Simulation summary

r2SCAN molecular dynamics run on β-Si3N4(0001) surface with 6.0 OH/nm² and 6.0 NH/nm², one impact of a neutral 50 eV Ar atom, normal incidence, aimed 0.1 Å from the highest Si atom, on a line passing 0.96 Å from O 1.2 Å above the top and 1.84 Å from H 1.1 Å above the top, slab at 0 K, depth measured below the host's highest atom, negative above it (remark: one trajectory, not a mean) finished: kinetic energy of the target slab 39.1 fs into the simulation = 21.40 eV, kinetic energy of the target slab 73.5 fs into the simulation = 16.06 eV, kinetic energy of the target slab 89.3 fs into the simulation = 17.74 eV, kinetic energy of the target slab 104.4 fs into the simulation = 18.09 eV, kinetic energy of the target slab 134.1 fs into the simulation = 17.15 eV, kinetic energy of the target slab 174.9 fs into the simulation = 11.50 eV